Computed values

1. GaAlIn2P2As2 (space group P2, No. 3): HSE06 hybrid DFT computed bandgap 1.61 eV
2. TaRuCu2Pt2 (space group Imm2): DFT (PBEsol) electronic density of states near the Fermi level (within about 0.4 eV) 0.814 states/eV per atom
3. Mn2GeO4 (space group Pbam), (010) surface, 4.6 Å film: r2SCAN meta-GGA (remark: not the ground state) surface formation energy 1.18 J m-2
4. Y8Ru intermetallic (space group P-62m, No. 189), neutral Y vacancy (13-fold site), periodic cell with 27 atoms: HSEsol electronic density of states near the Fermi level (within about 0.4 eV) 1.056 states/eV per atom
5. YAuIn intermetallic (space group P-62m, No. 189), (10-10) facet, 6.6 Å thick: DFT (PBEsol) surface formation energy 1.43 J m-2
6. hafnium zirconium titanium arsenide HfZrTi2As2 (space group I4mm, No. 107), (1 0 0) facet, 3.7 Å thick: r2SCAN meta-GGA electronic density of states near the Fermi level (within about 0.2 eV) 1.292 states/eV per atom
7. Sc6Se2S3 (space group C2/m): r2SCAN meta-GGA volume per atom 19.8 Å³/atom
8. filled skutterudite Ru4LaAs12: HSE06 hybrid DFT electronic density of states near the Fermi level (within about 0.4 eV) 0.233 states/eV per atom
9. Y3VPd12 (space group P4/mmm), neutral Y vacancy (site 2 of 2), 32-atom cell: r2SCAN meta-GGA average outward movement of the atoms coordinating the defect site -0.061 Å, maximum host-atom displacement Δr_max 0.201 Å
10. Pb8S3Se4Te (space group P4/mmm, No. 123): HSE06 hybrid DFT computed largest energy gap near the Fermi level 0.594 eV, computed HOMO-LUMO gap 0.594 eV
11. Y2Pt3ZnGa4 intermetallic (space group P-4m2, No. 115), neutral Ga vacancy (site 3 of 3), periodic cell with 30 atoms: BEEF-vdW electronic density of states near the Fermi level (within about 0.4 eV) 0.519 states/eV per atom
12. PtCu8 intermetallic (space group I4/mmm, No. 139), neutral Cu vacancy (next to 11 Cu and 1 Pt), 27-atom cell, Cu-rich growth conditions: PET-OMat-S (machine-learned potential) E_f 1.16 eV
13. barium osmium bismuth oxide BaOsBiO6 (space group P312, No. 149), neutral O vacancy, relative to the pure elements, supercell of 27 atoms: SevenNet-0 (machine-learned potential) E_f 1.40 eV
14. yttrium nickel aluminum silicide Y2NiAl4Si2 (space group I4/mmm, No. 139): DFT (PBEsol) volume per atom 17.6 Å³/atom
15. Al2NiCoIr2Hf2 (space group P-4m2, No. 115), Au-for-Ir substitution (site 1 of 2), 1-in-8 replacement: optPBE-vdW (remark: doubtful) total magnetization of the cell 4.055 μ_B
16. Ti5Al2CN2 (space group R-3m), neutral Ti vacancy (next to 3 N), 40-atom cell, from the pure elements: DFT (PBEsol) E_f 3.61 eV